Calculated properties

* Ga₂InN₅Sc₂ in No. 2, P-1 ordering, 56% unlike pairs: PET-OMAD-S (machine-learned potential) K0 195 GPa
* CuNiY in No. 51, (100) biaxial strain, ε = +2%: r²SCAN+rVV10 N(E) within ~0.2 eV of EF 0.595 states/eV per atom, strain energy 3.736 meV atom⁻¹, mean in-plane stress (negative in compression) 1.741 GPa
* TaNbZn4Tl2 in P4/mmm, +1% biaxial strain in the (110) plane, other dimensions held: r2SCAN mean nearest-neighbour distance 2.896 Å, d_min(Ta–first shell) 2.891 Å, longest Ta–neighbour distance in the first coordination sphere 2.944 Å
* AsBa in No. 187: PBEsol K0 36 GPa
* HfRuSc in No. 47: PBEsol+DMFT maximum long-time d-shell magnetic moment in the paramagnetic phase 0.025 Bohr magnetons, maximum equal-time d-shell moment 1.445 Bohr magnetons, m*/m_band 1.024
* Ag2SbGaSe4 in Aem2: r2SCAN cell volume per atom 28 Å³/atom
* Cu₆GePt in No. 187: vdW-DF3-opt1 (remark: doubtful: it includes the strain energy of another functional's geometry) formation energy -0.1 eV per atom
* Mo2Re2FeCoGa2 in P-4m2: PET-OMat-S (machine-learned potential) arithmetic mean of the Voigt and Reuss shear moduli 64.48 GPa, isotropic Young's modulus in the Voigt–Reuss–Hill (VRH) scheme 176.6 GPa, elastic stiffness c11 326.0 GPa, elastic stiffness c12 153.1 GPa, elastic stiffness c13 197.2 GPa, elastic stiffness c33 280.1 GPa